Calculated properties

crystal, space group, case, theory, remark, result
one F atom replacing one O atom in amorphous In-Ga-Zn oxide (In:Ga:Zn atomic ratio 3:1:1), -, "Fermi level at the conduction band minimum, against ½F2 and ½O2", hybrid DFT (HSE06), a learned potential made the glass; not checked against measurements; some sites trap no further electrons, standard deviation over sites of the formation energy (charge +1) 0.36 eV
tetragonal P42/nmc HfO2, -, "clamped to the polar phase's (101) plane at -2% biaxial strain, in its own lowest orientation", r2SCAN+rVV10, -, mean Born effective charge of Hf 5.27 e; mean Born effective charge of O -2.64 e
gas-phase ion-pair formation e⁻ + AuCl(PMe3) → AuCl⁻ + PMe3⁺ + e⁻, -, -, ωB97M-V//ωB97X-D3(BJ), not checked against measurements, thermochemical threshold energy at 0 K 8.75 eV
gas-phase ion-pair formation e⁻ + Al(MeCp) → Al⁺ + MeCp⁻ + e⁻, -, -, PBE0-D3(BJ)//ωB97X-D3(BJ), not checked against measurements, thermochemical threshold energy at 0 K 8.41 eV
gaseous InH3(OMe2), -, name: (dimethyl ether)trihydridoindium, binary-encounter-Bethe (BEB) theory on Hartree-Fock orbitals with an ωB97M-V threshold, not checked against measurements, total electron-impact ionization cross section at 10 eV 0.0874 Å²; total electron-impact ionization cross section at 12 eV 0.859 Å²; total electron-impact ionization cross section at 15 eV 2.08 Å²; total electron-impact ionization cross section at 20 eV 4.55 Å²; total electron-impact ionization cross section at 30 eV 8.26 Å²; total electron-impact ionization cross section at 50 eV 11.5 Å²
CHCHCHCHCH* → CHCHCH* + C2H2* on Al/Rh-terminated RhAl(110), -, -, optB88-vdW//rev-vdW-DF2, not checked against measurements, reaction energy (each species adsorbed separately) 0.08 eV
amorphous In-Ga-Zn oxide (In:Ga:Zn = 4:1:1), -, "Ga atom (neighbours O at 1.83, 1.84 and 1.91 Å; H at 1.57 Å; nearest metal Ga at 2.98 Å; 1.57 Å from the defect) at an O vacancy holding one H (charge -1; as H on metal; the missing O was bonded to 2 In and 1 Ga; nearest metals In at 1.7 Å, In at 1.8 Å, In at 2.1 Å, In at 3.0 Å and In at 3.6 Å)", LAK on r2SCAN geometries, "such values missed their lab check; a learned potential made the glass; it may ionize in a larger cell; metals trap two of the electrons, and in HSE06 such forms are almost never as stable as charge +1", quadrupole coupling C_Q of ⁷¹Ga 18.9 MHz; field-gradient asymmetry η 0.78
"1H-WSe2 monolayer, free-standing, with two side-by-side Se vacancies in the upper Se plane and one Cu atom", -, where it lands from above, r2SCAN+rVV10, -, Bader charge of Cu -0.02 e; Hirshfeld moment of Cu 0.14 μB; net spin moment 1 μB; shortest Cu-W distance 2.54 Å
4H-SiC, P6_3mc, "B-vacancy pair (B_{C}–V_{C}), 4H polytype, charge +1, on the C site with 4 Si at 1.89 Å", DFT (r2SCAN), such values missed their lab check, initial-state C 1s binding-energy shift from the perfect crystal (mean over 2 atoms 2.7 Å from the defect's centre) 0.58 eV; initial-state C 1s binding-energy shift from the perfect crystal (mean over 2 atoms 3.4 Å from the defect's centre) 0.73 eV; initial-state C 1s binding-energy shift from the perfect crystal (mean over 2 atoms 4.0 Å from the defect's centre) 0.68 eV; initial-state C 1s binding-energy shift from the perfect crystal (one atom 4.1 Å from the defect's centre) 0.69 eV; initial-state C 1s binding-energy shift from the perfect crystal (one atom 4.6 Å from the defect's centre) 0.63 eV
"polar orthorhombic ZrO2 whose cation sites are 6.25% Gd and 6.25% Ga, with 3.12% of the O sites vacant to compensate", -, "stress-free, one quasi-random Zr28Gd2Ga2O62 cell, uniform polarization reversal through the tetragonal structure", r2SCAN+rVV10, not checked against measurements; the reversed state isn't stable, barrier to reach the tetragonal phase 1.7 meV per formula unit
wurtzite-structure AlN containing 16.7 at.% zinc and 16.7 at.% hafnium relative to total cations, -, "(0001) film at -2% biaxial strain, one quasi-random Al32Zn8Hf8N48 cell, single domain", r2SCAN+rVV10, this method missed its lab check, "piezoelectric constant d33,f of a clamped film (along its normal) 5.18 pm/V"
gaseous Ru(OAc), -, name: (acetato)ruthenium, ωB97M-V//ωB97X-D3(BJ), -, ground-state spin multiplicity 4
the aqueous equilibrium [Al(H2O)6]³⁺ + H3SiO4⁻ ⇌ [Al(H3SiO4)(H2O)5]²⁺ + H2O, -, "ligand, in any protonation state: silicate", PBE0-D3(BJ)/SMD//B3LYP-D4 with 12 explicit outer waters, the same calculation in ωB97M-V/SMD missed its lab check; the method's mean absolute error on like measurements is 2.2 log units, log10 of the binding constant at 25 °C 4.3
"Cu native-oxide surrogate, Cu2O(100) with 5.6 bridging OH per square nanometer", -, "reaction O-H* + MoOF4 → O-MoOF3* + HF, 1.43 nm² cell, gas at 10 Pa", transition-state theory on r2SCAN+rVV10, this method missed its lab check on sticking probabilities; a lower path may exist; an electron probably moves on adsorption, "log10 of the net rate per site in s⁻¹, ignoring competing reactions (150 °C) 4.3; log10 of the net rate per site in s⁻¹, ignoring competing reactions (250 °C) 4.2; log10 of the net rate per site in s⁻¹, ignoring competing reactions (350 °C) 4.2; log10 of the net rate per site in s⁻¹, ignoring competing reactions (450 °C) 4.2"
gaseous Ni(C2H4), -, name: (ethylene)nickel, r2SCAN-D4//ωB97X-D3(BJ), not checked against measurements; more diffuse functions might bind the anion more, adiabatic electron affinity 0.42 eV; anion vertical detachment energy 0.40 eV
gaseous CHBrI, -, name: bromoiodomethyl radical, r2SCAN-D4//ωB97X-D3(BJ), -, adiabatic ionization energy 7.95 eV